Calculated properties

N-type conduction in PdSe4Sn [C2/m] was studied in HSE06 with spin–orbit coupling, where its largest ratio of power factor to scattering time at 300 K equals 24 ×10¹⁰ W/(m K² s), its largest ratio of power factor to scattering time at 600 K equals 64 ×10¹⁰ W/(m K² s) and its largest ratio of power factor to scattering time at 900 K equals 91 ×10¹⁰ W/(m K² s).
Within r2SCAN with spin–orbit coupling, electrons in La2Ti2SiO9 [C2/m] is found to have a largest ratio of power factor to scattering time at 300 K of 12 ×10¹⁰ W/(m K² s), a largest ratio of power factor to scattering time at 600 K of 16 ×10¹⁰ W/(m K² s) and a largest ratio of power factor to scattering time at 900 K of 17 ×10¹⁰ W/(m K² s).
Within HSE06 with spin–orbit coupling, holes in olivine-type LiMgO4P is found to have a largest ratio of power factor to scattering time at 300 K of 7.6 ×10¹⁰ W/(m K² s), a largest ratio of power factor to scattering time at 600 K of 18 ×10¹⁰ W/(m K² s) and a largest ratio of power factor to scattering time at 900 K of 23 ×10¹⁰ W/(m K² s).
N-type conduction in MgN2O6 [Pa-3] was studied in HSE06 with spin–orbit coupling (remark: The electrons are so heavy that they may hop rather than move in bands, which the calculation assumes), where its largest ratio of power factor to scattering time at 300 K equals 5.4 ×10¹⁰ W/(m K² s), its largest ratio of power factor to scattering time at 600 K equals 4.1 ×10¹⁰ W/(m K² s) and its largest ratio of power factor to scattering time at 900 K equals 3.5 ×10¹⁰ W/(m K² s).
Within HSE06 with spin–orbit coupling, holes in NaSi [C2/c] is found to have a largest ratio of power factor to scattering time at 300 K of 16 ×10¹⁰ W/(m K² s), a largest ratio of power factor to scattering time at 600 K of 35 ×10¹⁰ W/(m K² s) and a largest ratio of power factor to scattering time at 900 K of 48 ×10¹⁰ W/(m K² s).
Within r2SCAN with spin–orbit coupling, electrons in YAlGeO5 [Pbam] is found to have a largest ratio of power factor to scattering time at 300 K of 2.8 ×10¹⁰ W/(m K² s), a largest ratio of power factor to scattering time at 600 K of 7.5 ×10¹⁰ W/(m K² s) and a largest ratio of power factor to scattering time at 900 K of 13 ×10¹⁰ W/(m K² s).
Within r2SCAN with spin–orbit coupling, n-type conduction in AsGe2P3Zn2 [C2] is found to have a peak relaxation-time-normalized power factor at 300 K with S at least 100 μV K⁻¹ in absolute value of 21 ×10¹⁰ W/(m K² s).
Within r2SCAN with spin–orbit coupling, electrons in wurtzite-stannite Cu2CdGeS4 [Pmn21] (remark: The undoped crystal's own electrons and holes change the coefficient by 10 μV/K or more up to 10¹⁸ per cm³ at 900 K, and the second set's often at heavier doping and lower temperature too. Those values hang on the gap, and on giving electrons and holes the same relaxation time. r2SCAN usually makes a gap too narrow. HSE06 gives these bands a gap of 1.67 eV) is found to have a peak relaxation-time-normalized power factor at 900 K with S at least 100 μV K⁻¹ in absolute value of 7.7 ×10¹⁰ W/(m K² s).
Holes in hexagonal OZr was studied in r2SCAN with spin–orbit coupling (remark: The undoped crystal's own electrons and holes change the coefficient by 10 μV/K or more up to 10²⁰ per cm³ at 300 K, up to 10²¹ at 600 K and up to 10²¹ at 900 K, and the second set's often at heavier doping and lower temperature too. Those values hang on the overlap, and on giving electrons and holes the same relaxation time. r2SCAN can close a real gap. HSE06 gives these bands no gap), where its largest ratio of power factor to scattering time at 300 K equals 2.1 ×10¹⁰ W/(m K² s), its largest ratio of power factor to scattering time at 600 K equals 7.8 ×10¹⁰ W/(m K² s) and its largest ratio of power factor to scattering time at 900 K equals 16 ×10¹⁰ W/(m K² s).
Holes in O12S3Y2 [R-3c] was studied in r2SCAN with spin–orbit coupling (remark: The holes are so heavy that they may hop rather than move in bands, which the calculation assumes), where its largest ratio of power factor to scattering time at 300 K equals 7.2 ×10¹⁰ W/(m K² s), its largest ratio of power factor to scattering time at 600 K equals 8.3 ×10¹⁰ W/(m K² s) and its largest ratio of power factor to scattering time at 900 K equals 8.1 ×10¹⁰ W/(m K² s).
Within r2SCAN with spin–orbit coupling, n-type conduction in As3Cd2PSn2 [C2] (remark: The undoped crystal's own electrons and holes change the coefficient by 10 μV/K or more up to 10¹⁸ per cm³ at 600 K and up to 10¹⁸ at 900 K, and the second set's often at heavier doping and lower temperature too. Those values hang on the gap, and on giving electrons and holes the same relaxation time. r2SCAN usually makes a gap too narrow. HSE06 gives these bands a gap of 0.50 eV) is found to have a peak relaxation-time-normalized power factor at 600 K with S at least 100 μV K⁻¹ in absolute value of 1.6 ×10¹⁰ W/(m K² s) and a peak relaxation-time-normalized power factor at 900 K with S at least 100 μV K⁻¹ in absolute value of 3.3 ×10¹⁰ W/(m K² s).
N-type conduction in BrF6K [R-3m] was studied in HSE06 with spin–orbit coupling, where its largest ratio of power factor to scattering time at 300 K equals 17 ×10¹⁰ W/(m K² s), its largest ratio of power factor to scattering time at 600 K equals 20 ×10¹⁰ W/(m K² s) and its largest ratio of power factor to scattering time at 900 K equals 19 ×10¹⁰ W/(m K² s).
Electrons in Ag2HgSnTe2Se2 [Fmm2] was studied in r2SCAN with spin–orbit coupling (remark: The undoped crystal's own electrons and holes change the coefficient by 10 μV/K or more up to 10¹⁹ per cm³ at 300 K, up to 10¹⁹ at 600 K and up to 10²⁰ at 900 K, and the second set's often at heavier doping and lower temperature too. Those values hang on the overlap, and on giving electrons and holes the same relaxation time. r2SCAN can close a real gap. HSE06 gives these bands a gap of 0.12 eV), where its largest ratio of power factor to scattering time at 300 K equals 3.0 ×10¹⁰ W/(m K² s), its largest ratio of power factor to scattering time at 600 K equals 10 ×10¹⁰ W/(m K² s) and its largest ratio of power factor to scattering time at 900 K equals 20 ×10¹⁰ W/(m K² s).
Holes in Ag3Ga2InSe6 [I-4] was studied in r2SCAN with spin–orbit coupling (remark: The undoped crystal's own electrons and holes change the coefficient by 10 μV/K or more up to 10¹⁹ per cm³ at 900 K, and the second set's often at heavier doping and lower temperature too. Those values, of which some even have their sign reversed, hang on the gap, and on giving electrons and holes the same relaxation time. r2SCAN usually makes a gap too narrow. HSE06 gives these bands a gap of 1.21 eV), where its largest ratio of power factor to scattering time at 300 K equals 6.0 ×10¹⁰ W/(m K² s), its largest ratio of power factor to scattering time at 600 K equals 16 ×10¹⁰ W/(m K² s) and its largest ratio of power factor to scattering time at 900 K equals 23 ×10¹⁰ W/(m K² s).
Within r2SCAN with spin–orbit coupling, n-type conduction in Se3Si2Te [Cm] is found to have a peak relaxation-time-normalized power factor at 600 K with S at least 100 μV K⁻¹ in absolute value of 10 ×10¹⁰ W/(m K² s) and a peak relaxation-time-normalized power factor at 900 K with S at least 100 μV K⁻¹ in absolute value of 23 ×10¹⁰ W/(m K² s).
N-type conduction in Ruddlesden-Popper Ba2O4Pb [I4/mmm] was studied in HSE06 with spin–orbit coupling, where its peak relaxation-time-normalized power factor at 900 K with S at least 100 μV K⁻¹ in absolute value equals 14 ×10¹⁰ W/(m K² s).
Holes in Au2BaGeS2Se2 [C2] was studied in r2SCAN with spin–orbit coupling (remark: The undoped crystal's own electrons and holes change the coefficient by 10 μV/K or more up to 10¹⁸ per cm³ at 900 K, and the second set's often at heavier doping and lower temperature too. Those values hang on the gap, and on giving electrons and holes the same relaxation time. r2SCAN usually makes a gap too narrow. HSE06 gives these bands a gap of 1.38 eV), where its largest ratio of power factor to scattering time at 300 K equals 3.8 ×10¹⁰ W/(m K² s), its largest ratio of power factor to scattering time at 600 K equals 9.6 ×10¹⁰ W/(m K² s) and its largest ratio of power factor to scattering time at 900 K equals 16 ×10¹⁰ W/(m K² s).
Within r2SCAN with spin–orbit coupling, electrons in Ca3ZnGe5O14 [P321] is found to have a largest ratio of power factor to scattering time at 300 K of 2.6 ×10¹⁰ W/(m K² s), a largest ratio of power factor to scattering time at 600 K of 7.1 ×10¹⁰ W/(m K² s) and a largest ratio of power factor to scattering time at 900 K of 13 ×10¹⁰ W/(m K² s).
Holes in SSe4Zn5 [R3m] was studied in HSE06 with spin–orbit coupling, where its largest ratio of power factor to scattering time at 300 K equals 3.8 ×10¹⁰ W/(m K² s), its largest ratio of power factor to scattering time at 600 K equals 14 ×10¹⁰ W/(m K² s) and its largest ratio of power factor to scattering time at 900 K equals 31 ×10¹⁰ W/(m K² s).
Holes in BaHIO [Pnma] was studied in r2SCAN with spin–orbit coupling, where its largest ratio of power factor to scattering time at 300 K equals 9.1 ×10¹⁰ W/(m K² s), its largest ratio of power factor to scattering time at 600 K equals 22 ×10¹⁰ W/(m K² s) and its largest ratio of power factor to scattering time at 900 K equals 29 ×10¹⁰ W/(m K² s).
Within r2SCAN with spin–orbit coupling, n-type conduction in CaS6Sr [C2] is found to have a largest ratio of power factor to scattering time at 300 K of 8.5 ×10¹⁰ W/(m K² s), a largest ratio of power factor to scattering time at 600 K of 25 ×10¹⁰ W/(m K² s) and a largest ratio of power factor to scattering time at 900 K of 37 ×10¹⁰ W/(m K² s).
Within HSE06 with spin–orbit coupling, electrons in CaMgSn [Pnma] is found to have a largest ratio of power factor to scattering time at 300 K of 12 ×10¹⁰ W/(m K² s), a largest ratio of power factor to scattering time at 600 K of 35 ×10¹⁰ W/(m K² s) and a largest ratio of power factor to scattering time at 900 K of 58 ×10¹⁰ W/(m K² s).
N-type conduction in BiSe3Y [P21/m] was studied in r2SCAN with spin–orbit coupling (remark: The undoped crystal's own electrons and holes change the coefficient by 10 μV/K or more up to 10¹⁸ per cm³ at 900 K, and the second set's often at heavier doping and lower temperature too. Those values hang on the gap, and on giving electrons and holes the same relaxation time. r2SCAN usually makes a gap too narrow. HSE06 gives these bands a gap of 1.04 eV), where its largest ratio of power factor to scattering time at 300 K equals 3.8 ×10¹⁰ W/(m K² s), its largest ratio of power factor to scattering time at 600 K equals 10 ×10¹⁰ W/(m K² s) and its largest ratio of power factor to scattering time at 900 K equals 15 ×10¹⁰ W/(m K² s).
N-type conduction in CsDyS2 [P63/mmc] was studied in r2SCAN with spin–orbit coupling, where its largest ratio of power factor to scattering time at 300 K equals 11 ×10¹⁰ W/(m K² s), its largest ratio of power factor to scattering time at 600 K equals 30 ×10¹⁰ W/(m K² s) and its largest ratio of power factor to scattering time at 900 K equals 51 ×10¹⁰ W/(m K² s).
Within r2SCAN with spin–orbit coupling, n-type conduction in CaHfO5Si [C2/c] is found to have a largest ratio of power factor to scattering time at 300 K of 4.9 ×10¹⁰ W/(m K² s), a largest ratio of power factor to scattering time at 600 K of 16 ×10¹⁰ W/(m K² s) and a largest ratio of power factor to scattering time at 900 K of 26 ×10¹⁰ W/(m K² s).
Holes in As7Ga8Sb [F-43m] was studied in HSE06 with spin–orbit coupling, where its peak relaxation-time-normalized power factor at 300 K with S at least 100 μV K⁻¹ in absolute value equals 4.9 ×10¹⁰ W/(m K² s), its peak relaxation-time-normalized power factor at 600 K with S at least 100 μV K⁻¹ in absolute value equals 19 ×10¹⁰ W/(m K² s) and its peak relaxation-time-normalized power factor at 900 K with S at least 100 μV K⁻¹ in absolute value equals 41 ×10¹⁰ W/(m K² s).
N-type conduction in triclinic La2O9W2 was studied in HSE06 with spin–orbit coupling, where its largest ratio of power factor to scattering time at 300 K equals 5.6 ×10¹⁰ W/(m K² s), its largest ratio of power factor to scattering time at 600 K equals 5.4 ×10¹⁰ W/(m K² s) and its largest ratio of power factor to scattering time at 900 K equals 4.5 ×10¹⁰ W/(m K² s).
Within r2SCAN with spin–orbit coupling, n-type conduction in BaCu2Se2 [I4/mmm] (remark: The undoped crystal's own electrons and holes change the coefficient by 10 μV/K or more up to 10¹⁸ per cm³ at 600 K and up to 10¹⁹ at 900 K, and the second set's often at heavier doping and lower temperature too. Those values hang on the gap, and on giving electrons and holes the same relaxation time. r2SCAN usually makes a gap too narrow. HSE06 gives these bands a gap of 1.16 eV) is found to have a largest ratio of power factor to scattering time at 300 K of 6.0 ×10¹⁰ W/(m K² s), a largest ratio of power factor to scattering time at 600 K of 14 ×10¹⁰ W/(m K² s) and a largest ratio of power factor to scattering time at 900 K of 23 ×10¹⁰ W/(m K² s).
Within r2SCAN with spin–orbit coupling, electrons in C16H16CdO10S [C2] (remark: The electrons are so heavy that they may hop rather than move in bands, which the calculation assumes) is found to have a largest ratio of power factor to scattering time at 300 K of 3.6 ×10¹⁰ W/(m K² s), a largest ratio of power factor to scattering time at 600 K of 2.7 ×10¹⁰ W/(m K² s) and a largest ratio of power factor to scattering time at 900 K of 2.2 ×10¹⁰ W/(m K² s).
Within HSE06 with spin–orbit coupling, holes in Ag2GeTeS2 [Imm2] is found to have a largest ratio of power factor to scattering time at 300 K of 5.0 ×10¹⁰ W/(m K² s), a largest ratio of power factor to scattering time at 600 K of 13 ×10¹⁰ W/(m K² s) and a largest ratio of power factor to scattering time at 900 K of 24 ×10¹⁰ W/(m K² s).
Within r2SCAN with spin–orbit coupling, n-type conduction in GePdZr [Pnma] (remark: The undoped crystal's own electrons and holes change the coefficient by 10 μV/K or more up to 10²⁰ per cm³ at 300 K, up to 10²¹ at 600 K and up to 10²¹ at 900 K, and the second set's often at heavier doping and lower temperature too. Those values hang on the overlap, and on giving electrons and holes the same relaxation time. HSE06 gives these bands no gap) is found to have a largest ratio of power factor to scattering time at 300 K of 7.2 ×10¹⁰ W/(m K² s), a largest ratio of power factor to scattering time at 600 K of 23 ×10¹⁰ W/(m K² s) and a largest ratio of power factor to scattering time at 900 K of 31 ×10¹⁰ W/(m K² s).
Holes in cubic O3SrZr was studied in r2SCAN with spin–orbit coupling, where its largest ratio of power factor to scattering time at 300 K equals 33 ×10¹⁰ W/(m K² s), its largest ratio of power factor to scattering time at 600 K equals 66 ×10¹⁰ W/(m K² s) and its largest ratio of power factor to scattering time at 900 K equals 95 ×10¹⁰ W/(m K² s).